[a collision-limit estimate on PBE0-D3(BJ)] gas-phase reaction VCl3Br → VCl3 + Br (remark: not checked against measurements): log10 of an upper bound on the high-pressure rate constant in s⁻¹ (200 °C) = -8.8, log10 of an upper bound on the high-pressure rate constant in s⁻¹ (300 °C) = -4.4, log10 of an upper bound on the high-pressure rate constant in s⁻¹ (400 °C) = -1.3
[a collision-limit estimate on CCSD(T)//PBE0-D3(BJ)] the gas-phase reaction P(OSiMe3)3 → P(OSiMe3)2 + OSiMe3 (remark: not checked against measurements): log10 of an upper bound on the high-pressure rate constant in s⁻¹ (200 °C) = -29.9, log10 of an upper bound on the high-pressure rate constant in s⁻¹ (300 °C) = -21.0, log10 of an upper bound on the high-pressure rate constant in s⁻¹ (400 °C) = -14.7
[a collision-limit estimate on PBE0-D3(BJ)] the gas-phase reaction VBr → V + Br (remark: not checked against measurements; a ground state's spin is unsure): log10 of an upper bound on the high-pressure rate constant in s⁻¹ (200 °C) = -29.3, log10 of an upper bound on the high-pressure rate constant in s⁻¹ (300 °C) = -21.7, log10 of an upper bound on the high-pressure rate constant in s⁻¹ (400 °C) = -16.3
[a collision-limit estimate on PBE0-D3(BJ)] gas-phase reaction Hf(NMe2)3(NC4H8) → Hf(NMe2)3 + NC4H8, NC4H8: pyrrolidino (remark: not checked against measurements): log10 of an upper bound on the high-pressure rate constant in s⁻¹ (200 °C) = -21.4, log10 of an upper bound on the high-pressure rate constant in s⁻¹ (300 °C) = -14.3, log10 of an upper bound on the high-pressure rate constant in s⁻¹ (400 °C) = -9.2